DFT results

Rh (Fm-3m), Mo migration by the vacancy mechanism, path: the lowest for long-range travel, on Rh's site, paired with a vacancy of Rh by r2SCAN meta-GGA (remark: the same calculation in PBEsol missed its lab check) -> lowest principal value of the elastic dipole difference, saddle point minus orientation-averaged ground state (positive = expansive) 0.1 eV, intermediate principal value of the saddle-point elastic dipole tensor relative to the orientation-averaged ground state (positive = expansive) 0.9 eV, highest principal value of the activation elastic dipole tensor (saddle point minus orientation-averaged ground state, positive for expansion) 10.7 eV
Sc incorporated at one Si lattice site in the surface plane of NiSi(111) with mixed Ni–Si termination, c > a > b cell setting by rev-vdW-DF2 -> Δz of Sc from the topmost clean-surface atoms (positive outward) 0.35 Å, off-site displacement of Sc 0.48 Å, closest scandium–nickel contact distance 2.54 Å, closest scandium–silicon contact distance 2.82 Å, net Bader charge of Sc 1.40 e, maximum displacement of the host atoms 0.22 Å
amorphous Al2O3 with 7.2×10¹⁴ OH/cm², reaction C4H4N* + H* → pyrrole at a full inhibitor layer of pyrrole (bound by pyrrole + OH* → C4H4N* + H2O; 2.7 per nm²), lateral cell area: 1.11 nm² by transition-state theory on optB88-vdW//r2SCAN+rVV10 (remark: r2SCAN+rVV10 missed its lab check on layers' densities and losses; one patch of a glass that a learned potential made; the slab has a lower form) -> Arrhenius Ea,fwd at 250 °C 0.47 eV, log10 of the forward rate coefficient in s⁻¹ at 250 °C 8.6, log10(k_−1/s⁻¹) for the reverse step at 250 °C 5.4, Arrhenius activation energy for desorption of the gaseous product at 250 °C 0.60 eV, log10 k in s⁻¹ for the product desorption step at 250 °C 10.1
2H-WS2, P in an interstitial position, Δμi = 0 for all elements, relative to the elemental phases by r2SCAN+rVV10 with HSE06 band edges (remark: a lower state may be missing; not checked against measurements) -> defect formation energy at mid-gap 3.09 eV, q minimizing the formation energy E_f(q) at EF = Eg/2 above the VBM -1 e
B_Si at the (114)[1-10] symmetric tilt grain boundary in C11b WSi2, 0.82 nm² per solute atom by DFT (PBEsol) (remark: not checked against measurements) -> Rice-Wang change in work of separation per solute atom, solute at its most stable site on either fracture surface (negative if embrittling) 0.29 eV
H2O_ads → OH_ads + H_ads on silicon-terminated CoSi2(111) by r2SCAN+rVV10//rev-vdW-DF2 (remark: not checked against measurements) -> ΔE_rxn (species adsorbed separately) -0.87 eV
diamond-cubic Ge (Fd-3m), interstitial B by r2SCAN meta-GGA -> distance between B and its nearest neighbor Ge in the 0 charge state 2.06 Å, distance between B and its nearest neighbor Ge in the -1 charge state 2.00 Å
the gas-phase dissociative ionization e⁻ + MoClBr4 → MoBr4 + Cl⁺ + 2 e⁻ by ωB97M-V//ωB97X-D3(BJ) (remark: not checked against measurements) -> reaction threshold energy from thermochemistry at 0 K 14.65 eV
third transition state in the aqueous cleavage of the Ti-N bond of Ti(OH)3-NHTi(OH)3 (a cluster model of the oxidised surface of a nitride of Ti) by HF2⁻, 3 further explicit waters, etchant at 1 mol/L, a path on which the metal first binds the new group; at this point: Ti-N breaks by ωB97M-V/SMD//B3LYP-D4 -> Wiberg bond index of the Ti–N bond to the leaving group 0.06, IAO charge on the central Ti atom 1.50 e, IAO charge q(N) of the leaving atom -0.93 e
antipolar orthorhombic (Pbca) ZrO2 with Ba on 3.12% of the cation sites and compensating vacancies on 1.56% of the O sites, clamped to the polar phase's (111) plane at +2% biaxial strain, in its own lowest orientation, one quasi-random Zr31BaO63 cell by DFT (PBEsol) (remark: not checked against measurements) -> pseudocubic short-axis length 5.089 Å, second-longest pseudocubic lattice parameter 5.140 Å, max(apc, bpc, cpc) 5.315 Å
SiOCH, modeled as methylated amorphous SiO2 with 2.8 Si-CH3 and 1.4 OH per nm², reaction O-[C4H12NSi]* + Ru(dmpd)2 → O-Ru(dmpd)* + [C4H12NSi]dmpd (Ru(dmpd)2 = bis(2,4-dimethylpentadienyl)ruthenium) at a full inhibitor layer of bis(dimethylamino)dimethylsilane (bound by SiMe2(NMe2)2 + H* → SiC4H12N* + C2H7N; 0.7 per nm²), 1.45 nm² supercell, gas pressure 10 Pa by transition-state theory on ωB97M-V//r2SCAN+rVV10 (remark: not checked against measurements; from a constrained structure, not a true saddle; one patch of a glass that a learned potential made; the slab may have a lower form; with estimated vibrations) -> log10 of the rate constant from the adsorbed state in s⁻¹ at 250 °C -34.0
the 180° domain wall on (100) in polar orthorhombic (Pca21) ZrO2, with the tetragonal pattern reversed and the polar layers in register, at +1% biaxial strain across the polar axis by HSE06 on r2SCAN+rVV10 geometries (remark: not checked against measurements) -> domain wall energy density 343.1 mJ/m², barrier for the whole domain wall to move one step, with oxygen crossing the cation plane 21.1 mJ/m²
amorphous-phase InGaZnO4, O atom (bonded to 2 In and 1 Zn; 3.91 Å from the defect) at interstitial H (charge -1; as a hydroxyl; nearest metals Zn at 2.4 Å, Ga at 2.7 Å, In at 2.8 Å, In at 2.9 Å and Zn at 3.3 Å) by LAK on r2SCAN geometries (remark: such values missed their lab check; a learned potential made the glass; metals trap two of the electrons, and in HSE06 such forms are almost never as stable as charge +1; includes a lasting rearrangement of the glass) -> oxygen-17 quadrupolar coupling C_Q 4.71 MHz
H-terminated Si0.5Ge0.5(100)-(2×1) surface with one H per dimer atom, etch step (*Ge)2(*SiH)GeH + I(g) → (*Ge)2(*SiH)Ge• + HI(g) (I• taking H), lateral cell area of 1.22 nm² by r2SCAN+rVV10 (remark: one random arrangement of the alloy; without the halogen atom's spin-orbit coupling) -> zero-point vibrational energy correction to the overall reaction energy, separated reactants to separated products -0.06 eV
non-crystalline Si3N4 with 4.3 surface NH2 and 4.3 surface NH per square nanometer, (2,4-dimethylpentadienyl)(ethylcyclopentadienyl)ruthenium adsorbed on a full inhibitor layer of acetylacetone (enol) (bound by Hacac + NH2* → C5H7O2* + NH3; 3.4 per nm²), less one molecule per cell,, lateral cell area: 1.16 nm² by HSE06-D3(BJ)//r2SCAN+rVV10 (remark: not checked against measurements; crowded by its periodic images; one patch of a glass that a learned potential made; the slab has a lower form) -> adsorption energy of the intact molecule, negative when bound -0.89 eV
Ni2AuSn4 (R-3m, no. 166), structure optimized with r2SCAN by r2SCAN+SOC + Boltzmann transport with a constant mean free path (remark: not checked against measurements) -> three-axis-averaged transverse orbital Δρ/ρ(0) at Bℓ = 100 T nm (ℓ the mean free path) 1.4 %, three-axis-averaged transverse orbital Δρ/ρ(0) at Bℓ = 1000 T nm (ℓ the mean free path) 46 %, longitudinal orbital MR (three-axis average, field × mean free path = 100 T nm) 0.85 %, longitudinal orbital MR (three-axis average, field × mean free path = 1000 T nm) 26 %